Simulation summary

crystal, symmetry, theory, bulk modulus B_0 [GPa]
VFe2Al, Fm-3m, r²SCAN, 240